Calculated properties

## gas-phase electron-impact dissociative ionization e + MgF(NH₂) → Mg(NH₂)⁺ + F + 2e
CCSD(T)//ωB97X-D3(BJ) results
remark: not checked against measurements
0 K thermochemical threshold energy: 13.23 eV

## the gas-phase dissociative electron attachment e⁻ + GaBrI → GaBr⁻ + I
ωB97M-V//ωB97X-D3(BJ) results
remark: not checked against measurements
0 K thermochemical threshold energy: 0.53 eV

## dissociative electron capture by gaseous WH₂F₄ to give WH₂F₃ + F⁻
ωB97M-V//ωB97X-D3(BJ) results
remark: not checked against measurements
0 K thermochemical threshold energy: 1.45 eV

## the gas-phase dissociative ionization e⁻ + BCl(PH3) → B(PH3) + Cl⁺ + 2 e⁻
B2GP-PLYP-D3(BJ)//ωB97X-D3(BJ) results
remark: not checked against measurements; a ground state's spin is unsure; the neutral has a lower form
0 K thermochemical threshold energy: 17.66 eV

## gas-phase electron-impact dissociative ionization H₂NCH₂CH₂NH₂ + e⁻ → H⁺ + NH₂CH₂CH₂NH + 2e⁻, parent molecule: ethylenediamine
r2SCAN-D4//ωB97X-D3(BJ) results
0 K thermochemical threshold energy: 17.57 eV

## gas-phase dissociative electron attachment e⁻ + 4-MeOC6H4NH2 → C7H8NO (SMILES COc1ccc([NH])cc1) + H⁻, parent molecule: 4-methoxyaniline
r2SCAN-D4//ωB97X-D3(BJ) results
remark: not checked against measurements
0 K thermochemical threshold energy: 2.85 eV

## gas-phase electron-impact dissociative ionization GeBrI₂ + e⁻ → I⁺ + GeBrI + 2e⁻
B2GP-PLYP-D3(BJ)//ωB97X-D3(BJ) results
remark: not checked against measurements
0 K thermochemical threshold energy: 11.30 eV

## dissociative electron capture by gaseous MoCl₂Br₂ to give MoClBr₂ + Cl⁻
ωB97M-V//ωB97X-D3(BJ) results
remark: not checked against measurements
0 K thermochemical threshold energy: -0.26 eV